orthorhombic SnGe2 (110) (Imma), 9.9 Å film, hydrogen-capped by r²SCAN → surface formation energy with respect to the bulk and H2 molecules 0.366 J/m2
hexagonal SnGe (10-11) (P6_3/mmc), 10.9 Å film, hydrogen-capped by optB88-vdW (remark: doubtful: it includes the strain energy of another functional's geometry) → surface formation energy with respect to the bulk and H2 molecules 0.546 J/m2